Computed values

| crystal | system | functional | remark | result |
|---|---|---|---|---|
| amorphous multicomponent oxide with In, Ga and Zn cations in a mole ratio of 1:3:2 | Zn atom (with a share of the trapped electrons; neighbours O at 1.97, 1.98 and 2.19 Å; nearest metal In at 2.62 Å; 2.77 Å from the defect) at interstitial H (charge -1; as a hydroxyl; nearest metals Zn at 2.4 Å, Ga at 2.4 Å, In at 2.7 Å, Zn at 2.8 Å and Zn at 2.8 Å) | LAK on r2SCAN geometries | such values missed their lab check; a learned potential made the glass; metals trap two of the electrons, and in HSE06 such forms are almost never as stable as charge +1 | ⁶⁷Zn C_Q 26.1 MHz; quadrupolar asymmetry 0.26 |
| amorphous Ga-Zn oxide (Ga:Zn = 1:1) | Zn atom (bonded to 4 O at 1.92 to 2.07 Å) (the higher in coupling of 2 such), defect-free, quenched sample 6 | r2SCAN | such values missed their lab check; a learned potential made the glass | ⁶⁷Zn C_Q 23.0 MHz; quadrupolar asymmetry 0.36 |
| amorphous gallium zinc oxide with an atomic Ga:Zn ratio of 1:2 | Zn atom (bonded to 4 O; 3.89 Å from the defect) at an O vacancy (charge 0; the missing O was bonded to 1 Ga and 2 Zn; nearest metals Zn at 1.6 Å, Zn at 1.6 Å, Ga at 1.6 Å, Zn at 3.3 Å and Zn at 3.4 Å) | r2SCAN | such values missed their lab check; a learned potential made the glass | ⁶⁷Zn C_Q 24.1 MHz; quadrupolar asymmetry 0.21 |
| amorphous In-Ga-Zn oxide (In:Ga:Zn = 1:3:6) | Zn atom (bonded to 4 O; 3.72 Å from the defect) at an O vacancy (charge 0; the missing O was bonded to 1 Ga and 3 Zn; nearest metals Ga at 1.6 Å, Zn at 1.7 Å, Zn at 1.8 Å, Zn at 2.7 Å and Zn at 3.0 Å) | LAK on r2SCAN geometries | such values missed their lab check; a learned potential made the glass; the sign means little, as η is near 1 | ⁶⁷Zn C_Q -19.2 MHz |
| amorphous In-Zn oxide (In:Zn = 1:5) | Zn atom (bonded to 4 O at 1.92 to 1.98 Å), defect-free, quenched sample 4 | HSE06 on r2SCAN geometries | such values missed their lab check; a learned potential made the glass; the sign means little, as η is near 1 | ⁶⁷Zn C_Q 21.2 MHz |
| amorphous gallium zinc oxide with an atomic Ga:Zn ratio of 2:1 | Zn atom (bonded to 4 O; to 5 O without the defect; 2.87 Å from the defect) at an O vacancy holding one H (charge +1; as H on metal; the missing O was bonded to 2 Ga and 1 Zn; nearest metals Ga at 1.7 Å, Zn at 2.0 Å, Ga at 2.5 Å, Zn at 2.9 Å and Ga at 3.1 Å) | r2SCAN | such values missed their lab check; a learned potential made the glass; includes a lasting rearrangement of the glass | ⁶⁷Zn C_Q 22.2 MHz; quadrupolar asymmetry 0.61 |
| amorphous In-Ga-Zn oxide (In:Ga:Zn = 1:1:4) | Zn atom (bonded to 4 O at 1.89 to 2.07 Å), defect-free, quenched sample 5 | HSE06 on r2SCAN geometries | such values missed their lab check; a learned potential made the glass | ⁶⁷Zn C_Q -19.8 MHz |
| amorphous indium zinc oxide with an atomic In:Zn ratio of 1:3 | Zn atom (bonded to 4 O; 3.08 Å from the defect) at an O vacancy holding one H (charge -1; as H on metal; the missing O was bonded to 1 In and 3 Zn; nearest metals Zn at 1.3 Å, In at 2.0 Å, Zn at 2.1 Å, Zn at 2.3 Å and Zn at 3.1 Å) | LAK on r2SCAN geometries | such values missed their lab check; a learned potential made the glass; it may ionize in a larger cell; metals trap two of the electrons, and in HSE06 such forms are almost never as stable as charge +1 | ⁶⁷Zn C_Q 15.0 MHz |
| InGaZnO₄ in a low-density amorphous state at 5.53 g/cm³ | Zn atom (bonded to 4 O; 3.98 Å from the defect) at an O vacancy with one H 4.3 Å away (charge +1; as H on metal; the missing O was bonded to 3 Ga and 1 Zn; the metals nearest to the vacant site are Ga at 2.1 Å, Zn at 2.2 Å, Ga at 2.4 Å, Ga at 2.5 Å and Ga at 3.1 Å) | HSE06 on r2SCAN geometries | such values missed their lab check; a learned potential made the glass; the structure isn't a minimum in HSE06 | ⁶⁷Zn C_Q -28.3 MHz |
| amorphous indium zinc oxide with an atomic In:Zn ratio of 1:1 | Zn atom (bonded to 4 O; 3.66 Å from the defect) (the higher in coupling of 2 such) at an O vacancy holding one H (charge -1; as H on metal; the missing O was bonded to 1 In and 2 Zn; nearest metals Zn at 1.7 Å, Zn at 1.9 Å, In at 2.1 Å, Zn at 3.3 Å and Zn at 3.5 Å) | r2SCAN | such values missed their lab check; a learned potential made the glass; it may ionize in a larger cell; metals trap two of the electrons, and in HSE06 such forms are almost never as stable as charge +1 | ⁶⁷Zn C_Q -14.4 MHz; quadrupolar asymmetry 0.32 |
| amorphous gallium zinc oxide with an atomic Ga:Zn ratio of 1:5 | Zn atom (bonded to 4 O; 2.44 Å from the defect) at interstitial H (charge +1; as a hydroxyl; nearest metals Ga at 2.4 Å, Zn at 2.4 Å, Zn at 2.5 Å, Ga at 2.6 Å and Zn at 2.7 Å) | LAK on r2SCAN geometries | such values missed their lab check; a learned potential made the glass | ⁶⁷Zn C_Q -28.2 MHz |
| amorphous In-Ga-Zn oxide (In:Ga:Zn = 3:1:2) | Zn atom (bonded to 4 O; 3.60 Å from the defect) at an O vacancy (charge +2; the missing O was bonded to 1 In, 2 Ga and 1 Zn; nearest metals Zn at 2.2 Å, Ga at 2.3 Å, Ga at 2.4 Å, In at 2.5 Å and Zn at 3.4 Å) | r2SCAN | such values missed their lab check; a learned potential made the glass | ⁶⁷Zn C_Q -20.3 MHz; quadrupolar asymmetry 0.88 |
| amorphous indium zinc oxide with an atomic In:Zn ratio of 1:2 | Zn atom (neighbours O at 1.92, 1.97, 2.20 and 2.48 Å; H at 1.66 Å; nearest metal Zn at 2.75 Å; 1.66 Å from the defect) at an O vacancy holding one H (charge +1; as H on metal; the missing O was bonded to 5 Zn; nearest metals Zn at 1.9 Å, Zn at 2.0 Å, Zn at 2.1 Å, Zn at 2.4 Å and Zn at 2.5 Å) | r2SCAN | such values missed their lab check; a learned potential made the glass | ⁶⁷Zn C_Q 29.0 MHz; quadrupolar asymmetry 0.41 |
| amorphous multicomponent oxide with In, Ga and Zn cations in a mole ratio of 2:1:3 | Zn atom (bonded to 4 O; 3.92 Å from the defect) at an O vacancy holding one H (charge -1; as H on metal; the missing O was bonded to 2 In, 1 Ga and 1 Zn; nearest metals In at 2.0 Å, In at 2.2 Å, Zn at 2.5 Å, Ga at 3.0 Å and Zn at 3.1 Å) | LAK on r2SCAN geometries | such values missed their lab check; a learned potential made the glass; metals trap two of the electrons, and in HSE06 such forms are almost never as stable as charge +1 | ⁶⁷Zn C_Q -20.9 MHz |
| amorphous multicomponent oxide with In, Ga and Zn cations in a mole ratio of 3:2:1 | Zn atom (bonded to 4 O; 3.71 Å from the defect) at an O vacancy with one H 2.8 Å away (charge -1; as H on metal; the missing O was bonded to 4 In; the metals nearest to the vacant site are In at 1.7 Å, In at 2.0 Å, In at 2.2 Å, In at 2.4 Å and Ga at 3.4 Å) | r2SCAN | such values missed their lab check; a learned potential made the glass; it may ionize in a larger cell; metals trap two of the electrons, and in HSE06 such forms are almost never as stable as charge +1; the sign means little, as η is near 1 | ⁶⁷Zn C_Q -21.7 MHz; quadrupolar asymmetry 0.98 |
| amorphous multicomponent oxide with In, Ga and Zn cations in a mole ratio of 10:1:1 | Zn atom (bonded to 4 O; 3.78 Å from the defect) at an O vacancy with one H 2.5 Å away (charge -1; as H on metal; the missing O was bonded to 3 In and 1 Ga; the metals nearest to the vacant site are Ga at 1.6 Å, In at 2.1 Å, In at 2.2 Å, In at 2.4 Å and In at 3.6 Å) | LAK on r2SCAN geometries | such values missed their lab check; a learned potential made the glass; the structure isn't a minimum in HSE06; metals trap two of the electrons, and in HSE06 such forms are almost never as stable as charge +1 | ⁶⁷Zn C_Q 27.5 MHz |
| amorphous indium zinc oxide with an atomic In:Zn ratio of 2:1 | Zn atom (bonded to 4 O at 1.94 to 2.03 Å), defect-free, melt-quenched sample 8 | HSE06 on r2SCAN geometries | such values missed their lab check; a learned potential made the glass | ⁶⁷Zn C_Q -22.4 MHz |
| amorphous In-Ga-Zn oxide (In:Ga:Zn = 3:1:1) | Zn atom (bonded to 4 O at 1.89 to 2.03 Å), defect-free, quenched sample 6 | r2SCAN | such values missed their lab check; a learned potential made the glass | ⁶⁷Zn C_Q 28.0 MHz; quadrupolar asymmetry 0.85 |
| amorphous multicomponent oxide with In, Ga and Zn cations in a mole ratio of 5:1:3 | Zn atom (bonded to 4 O; 3.71 Å from the defect) at an O vacancy with one H 2.4 Å away (charge -1; as H on metal; the missing O was bonded to 2 In, 1 Ga and 1 Zn; the metals nearest to the vacant site are In at 1.5 Å, In at 1.8 Å, Zn at 2.6 Å, Ga at 2.9 Å and Zn at 3.7 Å) | LAK on r2SCAN geometries | such values missed their lab check; a learned potential made the glass; it may ionize in a larger cell; metals trap two of the electrons, and in HSE06 such forms are almost never as stable as charge +1 | ⁶⁷Zn C_Q -12.8 MHz |
| amorphous multicomponent oxide with In, Ga and Zn cations in a mole ratio of 1:2:1 | Zn atom (bonded to 4 O; to 5 O without the defect; 3.24 Å from the defect) at an O vacancy (charge 0; the missing O was bonded to 1 In and 2 Ga; nearest metals Ga at 1.5 Å, Ga at 1.8 Å, In at 2.9 Å, In at 2.9 Å and Zn at 3.2 Å) | LAK on r2SCAN geometries | such values missed their lab check; a learned potential made the glass | ⁶⁷Zn C_Q 17.3 MHz |
| amorphous multicomponent oxide with In, Ga and Zn cations in a mole ratio of 5:1:6 | Zn atom (bonded to 4 O at 1.93 to 2.03 Å), defect-free, melt-quenched sample 5 | r2SCAN | such values missed their lab check; a learned potential made the glass | ⁶⁷Zn C_Q 20.3 MHz; quadrupolar asymmetry 0.43 |
| amorphous multicomponent oxide with In, Ga and Zn cations in a mole ratio of 2:3:1 | Zn atom (bonded to 4 O; 3.28 Å from the defect) at interstitial H (charge -1; as H on metal; nearest metals Ga at 1.7 Å, In at 1.9 Å, Ga at 2.8 Å, Ga at 3.0 Å and Ga at 3.0 Å) | r2SCAN | such values missed their lab check; a learned potential made the glass; usually not the lowest form at this charge; the sign means little, as η is near 1 | ⁶⁷Zn C_Q 20.0 MHz; quadrupolar asymmetry 0.96 |
| amorphous gallium zinc oxide with an atomic Ga:Zn ratio of 5:1 | Zn atom (bonded to 5 O; to 4 O without the defect; 3.09 Å from the defect) at an O vacancy with one H 2.8 Å away (charge -1; as H on metal; the missing O was bonded to 3 Ga; the metals nearest to the vacant site are Ga at 1.5 Å, Ga at 1.6 Å, Ga at 2.3 Å, Ga at 2.9 Å and Ga at 3.1 Å) | HSE06 on r2SCAN geometries | such values missed their lab check; a learned potential made the glass; metals trap two of the electrons | ⁶⁷Zn C_Q 12.8 MHz |